Sc4Ag4Al3Ga [Imm2] was studied in optPBE-vdW (remark: doubtful: the cell and its end members may not have kept one structure), where its energy of mixing ΔE_mix (reference states: ScAgGa and ScAgAl, both in space group P6̄m2) equals -1.068 meV atom⁻¹.